Calculated properties

compound; space group; functional; result; measured
PtAu₂Al₆; I4/mmm; r²SCAN; "D_calc 7.78 g/cc; energy above the convex hull of competing phases 7 meV/atom; crystal binding energy relative to isolated atoms 4.44 eV atom⁻¹; Fermi-level density of states 0.32 per eV per atom"; -
Bi₂O₃ (bismuth sesquioxide); C2/c; r2SCAN+rVV10; "D_calc 9.45 g/cc; crystal binding energy relative to isolated atoms 4.03 eV atom⁻¹"; "Bi2O3 (P21/c): cohesive energy = 3.5977 eV per atom (298 K, standard enthalpy of atomisation); Bi2O3 (α (bismite), P21/c): density = 9.371 g/cm³ (X-ray)"